1. C<sub>8</sub>H<sub>14</sub>NO<sub>7</sub>V [P-1, triclinic]: r2SCAN+rVV10 number of 2p electrons per carbon atom in filled states 2.6, mean energy of the filled carbon 2p states measured from the valence band edge -5.10 eV, number of 2p electrons per oxygen atom in filled states 4.7, mean energy of the filled oxygen 2p states measured from the valence band edge -3.13 eV
2. AuPdLa [Cmcm, orthorhombic]: r²SCAN number of 5d electrons per gold atom in filled states 9.6, E<sub>F</sub>-referenced center of mass of the occupied Au 5d partial DOS -4.38 eV
3. AlRu<sub>2</sub>Sb [Fm-3m, cubic]: r²SCAN number of 4d electrons per ruthenium atom in filled states 7.7, E<sub>F</sub>-referenced center of mass of the occupied Ru 4d partial DOS -3.16 eV, number of 3p electrons per aluminum atom in filled states 2.0, E<sub>F</sub>-referenced center of mass of the occupied Al 3p partial DOS -5.07 eV, number of 5s electrons per antimony atom in filled states 1.3, E<sub>F</sub>-referenced center of mass of the occupied Sb 5s partial DOS -11.64 eV
4. Ba<sub>2</sub>P<sub>6</sub>O<sub>17</sub> [P2<sub>1</sub>, monoclinic]: r²SCAN number of 5p electrons per barium atom in filled states 6.0, mean energy of the filled barium 5p states measured from the valence band edge -9.35 eV, number of 3p electrons per phosphorus atom in filled states 1.2, mean energy of the filled phosphorus 3p states measured from the valence band edge -5.75 eV, number of 2p electrons per oxygen atom in filled states 5.0, mean energy of the filled oxygen 2p states measured from the valence band edge -2.79 eV
5. lanthanum metaborate (LaB<sub>3</sub>O<sub>6</sub>) [P2<sub>1</sub>/c, monoclinic]: r²SCAN number of 5d electrons per lanthanum atom in filled states 1.0, mean energy of the filled lanthanum 5d states measured from the valence band edge -2.69 eV, number of 4f electrons per lanthanum atom in filled states 0.2, mean energy of the filled lanthanum 4f states measured from the valence band edge -1.74 eV, number of 2p electrons per boron atom in filled states 1.1, mean energy of the filled boron 2p states measured from the valence band edge -5.74 eV
6. Pt<sub>7</sub>MnSb<sub>2</sub> [I4/mmm, tetragonal]: r²SCAN number of 3d electrons per manganese atom in filled states 5.5, E<sub>F</sub>-referenced center of mass of the occupied Mn 3d partial DOS -2.91 eV, number of 5d electrons per platinum atom in filled states 9.1, E<sub>F</sub>-referenced center of mass of the occupied Pt 5d partial DOS -3.39 eV, number of 5s electrons per antimony atom in filled states 1.6, E<sub>F</sub>-referenced center of mass of the occupied Sb 5s partial DOS -10.51 eV
7. Tl<sub>3</sub>IBrF [P2<sub>1</sub>/m, monoclinic]: r2SCAN+rVV10 number of 4p electrons per bromine atom in filled states 5.3, mean energy of the filled bromine 4p states measured from the valence band edge -1.78 eV, number of 2p electrons per fluorine atom in filled states 5.6, mean energy of the filled fluorine 2p states measured from the valence band edge -3.35 eV
8. Ba2PdZrSe5 [Cmc21]: r2SCAN+rVV10 number of 5p electrons per barium atom in filled states 6.0, E<sub>F</sub>-referenced center of mass of the occupied Ba 5p partial DOS -12.57 eV, number of 4d electrons per palladium atom in filled states 9.0, E<sub>F</sub>-referenced center of mass of the occupied Pd 4d partial DOS -2.88 eV, number of 4d electrons per zirconium atom in filled states 2.7, number of 4p electrons per selenium atom in filled states 4.9
9. AgY<sub>2</sub>La [P4/mmm, tetragonal]: r²SCAN number of 4d electrons per silver atom in filled states 9.7, E<sub>F</sub>-referenced center of mass of the occupied Ag 4d partial DOS -5.18 eV
10. Cr<sub>2</sub>Mo<sub>3</sub>V<sub>2</sub> [C2/m, monoclinic]: r²SCAN number of 3d electrons per vanadium atom in filled states 3.8, E<sub>F</sub>-referenced center of mass of the occupied V 3d partial DOS -1.78 eV, number of 4d electrons per molybdenum atom in filled states 5.3, E<sub>F</sub>-referenced center of mass of the occupied Mo 4d partial DOS -2.67 eV, number of 3d electrons per chromium atom in filled states 5.1, E<sub>F</sub>-referenced center of mass of the occupied Cr 3d partial DOS -2.02 eV
11. NbRh<sub>2</sub>Si [P4/mmm, tetragonal]: r²SCAN number of 4d electrons per rhodium atom in filled states 8.3, E<sub>F</sub>-referenced center of mass of the occupied Rh 4d partial DOS -3.67 eV, number of 4d electrons per niobium atom in filled states 4.1, E<sub>F</sub>-referenced center of mass of the occupied Nb 4d partial DOS -2.42 eV, number of 3p electrons per silicon atom in filled states 2.7, E<sub>F</sub>-referenced center of mass of the occupied Si 3p partial DOS -5.58 eV
12. Ag4Zn3Ga [P4/mmm]: r²SCAN number of 4p electrons per gallium atom in filled states 2.5, E<sub>F</sub>-referenced center of mass of the occupied Ga 4p partial DOS -3.77 eV